Simulation summary

| compound | space group | functional | result |
|---|---|---|---|
| monoclinic KSnVTe4 | Pm | r2SCAN+rVV10 | average net Bader charge per K atom 0.80 e; average net Bader charge per Sn atom 0.87 e; average net Bader charge per V atom 1.20 e; average net Bader charge per Te atom -0.72 e |
| Ca4Cu4Si3 | Cmcm | r2SCAN meta-GGA | average net Bader charge per Ca atom 1.34 e; average net Bader charge per Cu atom -0.54 e; average net Bader charge per Si atom -1.07 e |
| monoclinic Tl2PtBr4Cl2 | C2/m | r2SCAN+rVV10 | average net Bader charge per Tl atom 0.75 e; average net Bader charge per Pt atom 0.80 e; average net Bader charge per Br atom -0.34 e; average net Bader charge per Cl atom -0.46 e |
| tetragonal Mg2Pd9Sn | P4/mmm | r2SCAN meta-GGA | average net Bader charge per Mg atom 1.62 e; average net Bader charge per Pd atom -0.46 e; average net Bader charge per Sn atom 0.90 e |
| cubic CoMn2S4 | Fd-3m | r2SCAN meta-GGA | average net Bader charge per Co atom 0.88 e; average net Bader charge per Mn atom 1.33 e; average net Bader charge per S atom -0.88 e |
| cubic Lu3HgN | Pm-3m | r2SCAN meta-GGA | average net Bader charge per Lu atom 1.56 e; average net Bader charge per Hg atom -2.63 e; average net Bader charge per N atom -2.04 e |
| triclinic SrCa7Mn6Ti2O22 | P1 | r2SCAN+U | average net Bader charge per Sr atom 1.57 e; average net Bader charge per Ca atom 1.60 e; average net Bader charge per Mn atom 1.82 e; average net Bader charge per Ti atom 2.32 e; average net Bader charge per O atom -1.29 e |
| hexagonal Ti4ZnGaN2 | P-6m2 | r2SCAN meta-GGA | average net Bader charge per Ti atom 1.45 e; average net Bader charge per Zn atom -0.96 e; average net Bader charge per Ga atom -1.00 e; average net Bader charge per N atom -1.91 e |
| monoclinic AgZnIn3 | P2_1/m | r2SCAN meta-GGA | average net Bader charge per Ag atom -0.29 e; average net Bader charge per Zn atom -0.02 e; average net Bader charge per In atom 0.10 e |
| tetragonal ThPb | I4_1/amd | r2SCAN meta-GGA | average net Bader charge per Th atom 1.16 e; average net Bader charge per Pb atom -1.16 e |
| tetragonal Sr3Mg2Zn | P4/mmm | r2SCAN meta-GGA | average net Bader charge per Sr atom 1.16 e; average net Bader charge per Mg atom -1.03 e; average net Bader charge per Zn atom -1.42 e |
| orthorhombic LiTlThS3 | Cmcm | r2SCAN+rVV10 | average net Bader charge per Li atom 0.87 e; average net Bader charge per Tl atom 0.65 e; average net Bader charge per Th atom 2.35 e; average net Bader charge per S atom -1.29 e |
| C15H17NO5S2 | P21 | r2SCAN+rVV10 | average net Bader charge per C atom 0.25 e; average net Bader charge per H atom 0.14 e; average net Bader charge per O atom -1.24 e; average net Bader charge per N atom -1.31 e; average net Bader charge per S atom 0.65 e |
| monoclinic La3Mg2Ni4 | C2/m | r2SCAN meta-GGA | average net Bader charge per La atom 1.15 e; average net Bader charge per Mg atom 1.31 e; average net Bader charge per Ni atom -1.52 e |
| trigonal Nb3Fe8In | P3m1 | r2SCAN meta-GGA | average net Bader charge per Nb atom 0.88 e; average net Bader charge per Fe atom -0.34 e; average net Bader charge per In atom 0.09 e |
| orthorhombic Y2CuGe4 | Amm2 | r2SCAN meta-GGA | average net Bader charge per Y atom 1.67 e; average net Bader charge per Cu atom -0.40 e; average net Bader charge per Ge atom -0.73 e |